When the reaction Cl(g) → Cl(surface) on initially clean Ru(0001) after adsorption of 5.3 Cl atoms per nm² (0.76 nm² surface cell) is calculated with r²SCAN+rVV10 (remark: this method missed its lab check), the coverage-averaged reaction energy, 0 → this coverage is -4.17 eV.
When the reaction H2O(g) → O(surface) + H2(g) on initially clean Al(100) after adsorption of 18.9 O atoms per nm² (1.27 nm² surface cell) is calculated with rev-vdW-DF2//r²SCAN+rVV10 (remark: r2SCAN+rVV10 missed its lab check; a rebuilt layer, which a real surface needn't reach), the coverage-averaged reaction energy, 0 → this coverage is -2.54 eV.
When the reaction O(surface) + 2 HCl(g) → 2 Cl(surface) + H2O(g) on anatase TiO2(101) after O-to-Cl exchange of 2.6 O atoms/nm² (2 Cl per O removed), starting from the clean surface (1.16 nm² surface cell) is calculated with HSE06//r²SCAN+rVV10 (remark: not checked against measurements), the coverage-averaged reaction energy, 0 → this coverage is -0.70 eV and the average reaction energy from 1.7 per nm² to this coverage is -0.68 eV.
When the reaction 1/2 Cl2(g) → Cl(surface) on initially clean Cu(100) after adsorption of 15.8 Cl atoms per nm² (1.01 nm² surface cell) is calculated with r²SCAN+rVV10 (remark: this method missed its lab check; a rebuilt layer, which a real surface needn't reach), the coverage-averaged reaction energy, 0 → this coverage is -1.65 eV and the average reaction energy from 11.8 per nm² to this coverage is -1.00 eV.
We ran rev-vdW-DF2//r²SCAN+rVV10 on the reaction HCl(g) → HCl(surface, split or whole) on surface-aminated monoclinic HfO2(001) with 3.8 × 10¹⁴ bridging NH2/cm² and 3.8 × 10¹⁴ bridging OH/cm², after adsorption of 7.6 × 10¹⁴ HCl/cm² (1.05 nm² surface cell) (remark: not checked against measurements; a rebuilt layer, which a real surface needn't reach; the starting surface has a lower form) and found that its coverage-averaged reaction energy, 0 → this coverage is -1.29 eV and its average reaction energy from 5.7 per nm² to this coverage is -1.15 eV.
When the reaction 1/2 H2(g) → H(surface) on clean p(2×2)-reconstructed Si(100) surface with asymmetric (buckled) dimers after uptake of 13.5 H atoms/nm² (1.18 nm² surface cell) is calculated with r²SCAN+rVV10 (remark: this method missed its lab check on metals; a rebuilt layer, which a real surface needn't reach), the coverage-averaged reaction energy, 0 → this coverage is -0.56 eV and the average reaction energy from 10.2 per nm² to this coverage is 0.04 eV.
When the reaction OH(surface) + HCl(g) → Cl(surface) + H2O(g) on Si0.5Ge0.5(100), with OH on each dimer's Si and H on its Ge, on alternate sides of the row, after replacing 1.6 OH per nm² by Cl (1.23 nm² surface cell) is calculated with rev-vdW-DF2//r²SCAN+rVV10 (remark: r2SCAN+rVV10 missed its lab check on metals; one random arrangement of the alloy), the coverage-averaged reaction energy, 0 → this coverage is -0.25 eV and the average reaction energy from 0.8 per nm² to this coverage is -0.20 eV.
We ran RPBE//r²SCAN+rVV10 on the reaction O(surface) + Br2(g) → 2 Br(surface) + 1/2 O2(g) on formerly bare MgO(100) after exchanging 2.8 O per nm² for Br at 2 Br per O (1.41 nm² surface cell) (remark: not checked against measurements; a rebuilt layer, which a real surface needn't reach) and found that its coverage-averaged reaction energy, 0 → this coverage is 0.88 eV.
We ran rev-vdW-DF2//r²SCAN+rVV10 on the reaction 1/2 O2(g) → O(surface) on clean p(2×2)-reconstructed Ge(100) surface with asymmetric (buckled) dimers after uptake of 18.8 O atoms/nm² (1.28 nm² surface cell) (remark: r2SCAN+rVV10 missed its lab check on metals; a rebuilt layer, which a real surface needn't reach) and found that its coverage-averaged reaction energy, 0 → this coverage is -2.57 eV and its average reaction energy from 12.5 per nm² to this coverage is -2.42 eV.
We ran rev-vdW-DF2//r²SCAN+rVV10 on the reaction H(g) → H(surface) on initially clean Mo(110) after adsorption of 3.6 H atoms per nm² (0.84 nm² surface cell) (remark: r2SCAN+rVV10 missed its lab check) and found that its coverage-averaged reaction energy, 0 → this coverage is -3.14 eV.
When the reaction HCl(g) → HCl(surface, split or whole) on rearranged model of OH-containing a-SiO2 with HCl adsorbed at an areal density of 4.1 nm⁻² (1.45 nm² surface cell) is calculated with HSE06//r²SCAN+rVV10 (remark: not checked against measurements; a rebuilt layer, which a real surface needn't reach; one patch of a glass that a learned potential made), the coverage-averaged reaction energy, 0 → this coverage is -0.35 eV and the average reaction energy from 2.8 per nm² to this coverage is -0.29 eV.
We ran rev-vdW-DF2//r²SCAN+rVV10 on the reaction O(surface) + 2 HF(g) → 2 F(surface) + H2O(g) on fluorinated wurtzite-phase ZnO(0001) precovered with 5.6 F atoms/nm² in bridging positions, where 1.8 O atoms/nm² have each been exchanged for 2 more F atoms (1.08 nm² surface cell) (remark: not checked against measurements; a rebuilt layer, which a real surface needn't reach; the polar slab has an unscreened field) and found that its coverage-averaged reaction energy, 0 → this coverage is -1.51 eV and its average reaction energy from 0.9 per nm² to this coverage is -1.43 eV.
When the reaction O(surface) + 1/2 S2(g) → S(surface) + 1/2 O2(g) on pristine m-ZrO2(-111) after substitution of S for 10.5 O/nm² (1.33 nm² surface cell) is calculated with r²SCAN+rVV10 (remark: not checked against measurements; a rebuilt layer, which a real surface needn't reach), the coverage-averaged reaction energy, 0 → this coverage is 2.14 eV.
When the reaction OH(surface) + HF(g) → F(surface) + H2O(g) on hydroxylated (010) face of beta-Ga2O3, originally bearing 5.8 terminal and 5.8 bridging OH per square nanometer, of which 8.7 per square nanometer are replaced by fluorine (1.37 nm² surface cell) is calculated with r²SCAN+rVV10 (remark: not checked against measurements; a rebuilt layer, which a real surface needn't reach), the coverage-averaged reaction energy, 0 → this coverage is -0.27 eV and the average reaction energy from 5.8 per nm² to this coverage is -0.21 eV.
When the reaction N(surface) + 3 HBr(g) → 3 Br(surface) + NH3(g) on formerly bare AlN(10-10) after exchanging 3.2 N per nm² for Br at 3 Br per N (0.93 nm² surface cell) is calculated with r²SCAN+rVV10 (remark: not checked against measurements; a rebuilt layer, which a real surface needn't reach), the coverage-averaged reaction energy, 0 → this coverage is -3.93 eV and the average reaction energy from 2.2 per nm² to this coverage is -1.94 eV.
We ran (RPA+rSE)@PBEsol//r²SCAN+rVV10 on the reaction O(surface) + 2 HF(g) → 2 F(surface) + H2O(g) on initially bare a-InGaZnO4 after replacement of 0.9 O/nm² with F (2 F per O replaced) (1.16 nm² surface cell) (remark: not checked against measurements; one patch of a glass that a learned potential made) and found that its coverage-averaged reaction energy, 0 → this coverage is -2.13 eV.
When the reaction N(surface) + 3/2 F2(g) → 3 F(surface) + 1/2 N2(g) on F-substituted β-Si3N4(0001) (rearranged, initially clean, 5.3 N replaced per nm², 3 F per replaced N) (1.50 nm² surface cell) is calculated with RPBE//r²SCAN+rVV10 (remark: not checked against measurements; a rebuilt layer, which a real surface needn't reach; its edge-sharing tetrahedra may be unusually reactive), the coverage-averaged reaction energy, 0 → this coverage is -11.99 eV.
When the reaction OH(surface) + HCl(g) → Cl(surface) + H2O(g) on hydroxylated α-Al2O3(0001), with 15.3 bridging OH per nm², after replacing 0.7 OH per nm² by Cl (1.37 nm² cell) is calculated with rev-vdW-DF2//r²SCAN+rVV10 (remark: not checked against measurements), the coverage-averaged reaction energy, 0 → this coverage is 0.32 eV.
When the reaction 1/2 N2(g) → N(surface) on initially clean Ir(111) after adsorption of 11.8 N atoms per nm² (0.76 nm² surface cell) is calculated with rev-vdW-DF2//r²SCAN+rVV10 (remark: r2SCAN+rVV10 missed its lab check), the coverage-averaged reaction energy, 0 → this coverage is 0.53 eV and the average reaction energy from 7.9 per nm² to this coverage is 1.23 eV.
When the reaction 1/2 I2(g) → I(surface) on initially clean Pt(111) after adsorption of 11.2 I atoms per nm² (0.80 nm² surface cell) is calculated with r²SCAN+rVV10 (remark: this method missed its lab check; a rebuilt layer, which a real surface needn't reach; r2SCAN+rVV10's magnetism here may be an artefact), the coverage-averaged reaction energy, 0 → this coverage is -1.09 eV and the average reaction energy from 7.5 per nm² to this coverage is -0.42 eV.
When the reaction O(g) → O(surface) on O-covered diamond(100) at 1.0 O atoms/nm², starting from the clean (2×1) symmetric-dimer surface (1.01 nm² surface cell) is calculated with RPBE//r²SCAN+rVV10 (remark: r2SCAN+rVV10 missed its lab check on metals; r2SCAN+rVV10's magnetism here may be an artefact), the coverage-averaged reaction energy, 0 → this coverage is -4.80 eV.
We ran r²SCAN+rVV10 on the reaction HCl(g) → Cl(surface) + 1/2 H2(g) on initially clean Pd(110) after adsorption of 18.7 Cl atoms per nm² (0.86 nm² surface cell) (remark: this method missed its lab check; a rebuilt layer, which a real surface needn't reach; its electronic state is in doubt; r2SCAN+rVV10's magnetism here may be an artefact) and found that its coverage-averaged reaction energy, 0 → this coverage is -0.39 eV.
We ran HSE06//r²SCAN+rVV10 on the reaction O(surface) + H2S(g) → S(surface) + H2O(g) on initially bare bixbyite In2O3(111), after replacing 6.8 O per nm² by S (1.78 nm² surface cell) (remark: not checked against measurements) and found that its coverage-averaged reaction energy, 0 → this coverage is -0.92 eV and its average reaction energy from 5.1 per nm² to this coverage is -0.34 eV.